Calculations on BiCu3Sn2 (P-3m1) with GGA-PBEsol yield a density of states within about 0.4 eV of the Fermi energy of 0.393 states/eV per atom. With revPBE, we obtain for CGeSi4 (P3m1) a density of states within about 0.4 eV of the Fermi energy of 0.065 states/eV per atom. Calculations on Hf_Ta in N3Nb2Ta (Amm2) (1 out of 5) with r2SCAN meta-GGA yield a density of states within about 0.4 eV of the Fermi energy of 0.224 states/eV per atom. Calculations on V_Mo^{0} in C2MoTa (P-6m2) (supercell size: 36 atoms) with GGA-PBEsol yield a density of states within about 0.4 eV of the Fermi energy of 0.455 states/eV per atom. Calculations on BaCaNbO6Ti (P4mm) with GGA-PBE yield a density of states within about 0.4 eV of the Fermi energy of 0.215 states/eV per atom. With DFT-LDA, we obtain for Se_Sn^{0} in Cd2Se3Sn (P-3m1) (supercell size: 24 atoms) a density of states within about 0.4 eV of the Fermi energy of 0.138 states/eV per atom. Calculations on cubic Laves phase Mn2Zr with GGA-PBEsol yield a density of states within about 0.4 eV of the Fermi energy of 1.228 states/eV per atom, a spin polarization ratio near the Fermi energy of 25.92 % and a largest atomic spin magnetic moment of 0.807 μ_B. With GGA-PBE, we obtain for N_Se in NbS2Se2W (P-6m2) (doped with 25% nitrogen) a density of states within about 0.4 eV of the Fermi energy of 0.254 states/eV per atom.